* GeSb2S4 (R3m), +0.75% biaxial strain in the (0001) plane: rev-vdW-DF2 strain energy Es 0.683 meV/atom, average in-plane normal stress (+ tensile, − compressive) 0.701 GPa
* Sc2As2SeS3Te2, nanosheet: PBEsol (remark: doubtful) E_vac − E_VBM 6.0 eV
* ScInSiGeO7 (P1): r2SCAN directionally averaged hole effective mass (harmonic mean) 2.156 m_0
* 1T-PtSe2, pressure: 1 GPa: LDA density of states within about 0.2 eV of the Fermi energy 0.258 states/eV per atom
* HfO2 (P42/nmc), at 2 GPa: PBE (remark: without LO-TO splitting) highest-frequency Γ mode without LO–TO splitting 663 cm^-1; vs measured: HfO2 (monoclinic, P21/c) at ambient pressure: highest zone-centre phonon 774 cm⁻¹ (highest Raman-active mode, Raman spectroscopy)
* δ-HfN: PBEsol density of states within about 0.2 eV of the Fermi energy 0.302 states/eV per atom, mean carrier speed at the Fermi energy 10.96 10⁵ m/s
* MnFePtNi (Pmmm): PBEsol average volume per atom 12 Å³ per atom
* CoNi4Si10 (Immm), -3% biaxial strain in the (100) plane: PBE average volume per atom 13 Å³ per atom
* Al4Se3S (P3m1), +3% biaxial strain in the (0001) plane, other dimensions held: revPBE+D3(BJ) electron effective mass m* 0.69 m_0
* HfTaNb2N4 (P-6m2), P-6m2 ordering, 20% unlike pairs: PET-OMat-S (machine-learned potential) GH 162.3 GPa, Young's modulus (Voigt–Reuss–Hill average) 415.6 GPa, elastic stiffness c11 536.7 GPa, elastic stiffness c12 207.0 GPa, elastic stiffness c13 195.0 GPa, elastic stiffness c33 569.3 GPa
* KCuVN2 (P-4m2), biaxial ε∥ = -1.5%, (001) plane: LDA (remark: doubtful) electron spin polarization in an energy window around EF -4.40 %, largest local spin magnetic moment μ_spin 0.093 μB
* Zr3Se4S2, nanosheet: PBEsol E_vac − E_VBM 5.8 eV